DFT results

formula  symmetry  theory  remark  result
Mn3Fe6Ni4Pt2  P-1  GGA-PBEsol  doubtful  density 11.21 g/cm³; mean distance to the nearest neighbour 2.453 Å; lattice constant a 4.320 Å; lattice constant b 4.325 Å; lattice constant c 10.40 Å; mean distance from the Pt site to its 12 nearest neighbours 2.542 Å
Co5Ti6  Immm, #71  r²SCAN  -  density 6.456 g/cm³; mean distance to the nearest neighbour 2.501 Å; lattice constant a 4.071 Å; lattice constant b 5.992 Å; lattice constant c 12.27 Å; mean distance from the Ti site to its first shell of neighbours 2.725 Å